First-principles data

r2SCAN+rVV10 gives Sc2O [I4_1/amd, #141] a cell volume per atom of 15.4 Å^3/atom. r2SCAN meta-GGA gives Ni3RhSi4 [P2_1/m, #11] a crystal density of 6.53 g/cm^3, a ΔE vs. competing phases of 2 meV/atom, an atomization energy per atom of 5.31 eV/atom and a density of states at the Fermi level of 0.25 per eV per atom. isotropic Eliashberg theory in r2SCAN predicts that Sr2Ni3Si2 [Pmma, #51] has a Tc (iso. Eliashberg, r2SCAN, incl. any SOC correction) of 1.2 K. r2SCAN, Reuss's bound at 300 K gives Na3Si3N5 [P-1] a BR (300 K, r2SCAN) of 109.0 GPa. r2SCAN, Reuss's bound at 300 K gives Sc2InAl2 [Cmmm, #65] a BR (300 K, r2SCAN) of 77.4 GPa. r2SCAN meta-GGA predicts that Sr9Cu2Zn4O14 [C2/m] has a clamped-ion permittivity ε∞ computed with the r2SCAN functional of 3.92. r2SCAN meta-GGA predicts that Zr5O2N [C2/c, #15] has a heat of formation of -1.94 eV/atom. HSE06 hybrid DFT predicts that ZrOTe [P4/nmm, #129] has a computed smallest direct gap of 1.60 eV, a computed band gap with SOC of 1.10 eV, a crystal density of 6.19 g/cm^3 and a ΔE vs. competing phases of 34 meV/atom. r2SCAN meta-GGA gives Ta3W4 [I4/mmm, #139] a bulk modulus of 265 GPa. r2SCAN meta-GGA predicts that the (10-11) surface plane of HfMoC2 [P6_3/mmc, #194] has a surface energy γ of 2.96 J/m². r2SCAN+rVV10 predicts that chalcopyrite MgGeAs2 has a LTC in the direction of easiest heat flow at 300 K from the phonon Boltzmann equation at the r2SCAN level of 15.93 W/m-K. r2SCAN meta-GGA gives Mg4In3 [Immm, #71] a second-largest principal plasma energy ħω_p as a fraction of the largest of 0.91, a flat-surface solar absorptance of 16 %, a T_vis (daylight, 10 nm thick film) of 14 %, a plasmonic figure of merit −ε′/ε″ at 633 nm of 1.26, a 633 nm reflectivity of 84 % and a polarization contrast in reflectance at 633 nm of 11 points. r2SCAN meta-GGA predicts that the (010) surface of Ag2W2O7 [P-1] has a surface energy γ of 0.30 J/m². r2SCAN meta-GGA gives the (111) surface plane of Cu2Te3 [Pmma, #51] a surface energy γ of 0.23 J/m². HSE06 hybrid DFT gives AgAlSeS [I2_12_12_1, #24] a computed smallest direct gap of 2.71 eV, a computed band gap with SOC of 2.64 eV, a crystal density of 4.43 g/cm^3 and a ΔE vs. competing phases of 6 meV/atom. r2SCAN meta-GGA predicts that Pt5B2 [C2/c] has a magnetic moment of 0.00 μB per atom. Boltzmann equation in r2SCAN+rVV10 gives anti-bixbyite Mg3P2 a mean fractional phonon linewidth ⟨Γ/ω⟩ at T = 300 K from vdW-corrected r²SCAN of 1.1 %. r2SCAN meta-GGA gives NaAu4In2 [I4/mcm] a r2SCAN superconducting gap anisotropy on the Fermi surface of 17 %, a ξ_clean (r²SCAN) of 815 nm, a r2SCAN London penetration depth λL in the clean limit of 44 nm, a λ⟨ω²⟩ (r2SCAN) of 46 meV² and a logarithmic average phonon frequency ω_log of 6.06 meV. r2SCAN meta-GGA predicts that the (102) surface of ScTcSn4 [I4/mcm] has a surface energy γ of 0.99 J/m². r2SCAN+rVV10 predicts that OsAsP [P2/m, #10] has a heat of formation of -0.41 eV/atom. HSE06 hybrid DFT gives β-MgMoO4 [C2/m, #12] a magnetic moment of 0.00 μB per atom. r2SCAN meta-GGA predicts that the (0001) surface plane of K4CdAs2 [R-3m, #166] has an ionization potential of 2.66 eV. r2SCAN meta-GGA gives the (331) surface plane of AgAuZn2 [Fm-3m, #225] a surface energy γ of 1.01 J/m². r2SCAN meta-GGA gives CuGaTeSe [Pmm2, #25] (temperature: 300) (remark: without scattering by electrons) a LTC in the direction of easiest heat flow at 300 K from the phonon Boltzmann equation at the r2SCAN level of 10.30 W/m-K, a mean κ_lat at 300 K with no phonon–isotope scattering (r2SCAN phonon BTE) of 9.65 W/m-K, a κL along a at 300 K (BTE, r2SCAN) of 10.20 W/m-K, a r2SCAN lattice thermal conductivity κL in the b direction at 300 K from the phonon Boltzmann equation of 10.30 W/m-K and a phonon thermal conductivity along the c axis at 300 K from r2SCAN Boltzmann transport calculations of 7.95 W/m-K. r2SCAN meta-GGA predicts that LiSc4Al3 [R-3m, #166] has a shear modulus of 44 GPa and an elastic modulus of 109 GPa. r2SCAN meta-GGA gives WC-type HfS [P-6m2, #187] a spectral width of the hyperbolic region of 0.00 eV, a C* of 4, a lightness index L* of 75, a colour coordinate a* of 1, a b* color value (+ yellow, − blue) of 4 and a flat-surface solar absorptance of 53 %. a thermal average over PBEsol's bands (fitted to HSE06's, with spin-orbit coupling) predicts that zinc-blende AlAs [F-43m] has a hole conductivity effective mass (HSE06 bands) of 0.577 m0. optB86b-vdW predicts that BiAsTe3 [P21/m] has a heat of formation of -0.07 eV/atom. Measurements on Te2SeO7 (Pmn21) find a density of 4.82 g/cm³ (directly measured density, not X-ray). r2SCAN meta-GGA predicts that Te2SeO7 [Pmn21] has a crystal density of 4.73 g/cm^3, a ΔE vs. competing phases of 23 meV/atom and an atomization energy per atom of 3.58 eV/atom. TASK predicts that NaLiMgS2 [P3m1, #156] has a computed electronic band gap of 5.31 eV. Boltzmann equation in r2SCAN predicts that Mg3V2O8 [Cmce, #64] has a proportion of κL due to wave-like phonon tunnelling at 300 K (Boltzmann equation, r2SCAN) of 6.21 %, a ratio of maximum to minimum directional lattice thermal conductivity at 300 K from the Boltzmann transport equation with the r2SCAN functional of 1.22, a lowest directional κL at 300 K (r2SCAN, phonon BTE) of 8.66 W/m-K, a mean relative phonon linewidth at 300 K (r2SCAN) of 1.4 % and a κl,avg at T = 300 K (r²SCAN) of 9.52 W/m-K. r2SCAN meta-GGA predicts that AcGe2 [I4_1/amd, #141] has a shear modulus of 20 GPa and an elastic modulus of 55 GPa.